Simulation summary

crystal; symmetry; system; functional; remark; result
GeBi4Te7; P-3m1; Te-site Cl (site 2 of 4), substituted fraction x = 1/21; rVV10; -; substitution energy -0.57 eV
BaCu6As2; P4/mmm; As-site Ge, 25% Ge doping; MS-B86bl; -; density of states within about 0.4 eV of the Fermi energy 0.336 states/eV per atom
ScHfRhZn; P4mm; -; DFT (PBEsol); without LO-TO splitting; ω_max(Γ) 237 cm-1
Cd5HgSeTe5; P3m1; Hg-site Sb, substituted fraction x = 1/4; DFT (PBEsol); doubtful: the moment doesn't fit the electron count, so bands are partly filled on this k-mesh; "total magnetic moment per cell 0.556 Bohr magnetons; maximum site-projected spin moment 0.188 Bohr magnetons"
SnZnS2; Cm; two-dimensional structure, 3-layer-thick film; r2SCAN+D3(BJ); doubtful; electron affinity 4.14 eV
Cu2Sb2Se5; C2/m; two-dimensional structure, 1 monolayer; vdW-DF2; -; work function 5.88 eV
MnCoGa2; I4/mmm; neutral vacancy on the Co sublattice, 32-atom supercell; DFT (PBEsol); -; "mean radial shift ⟨Δr⟩ of the defect's first neighbours (negative if inward) -0.011 Å; largest displacement magnitude among host-lattice atoms 0.036 Å"
TlNbOF4; C2; (1 0 0) facet, thickness t = 9.3 Å; r2SCAN meta-GGA; -; ionization potential (IP) 8.29 eV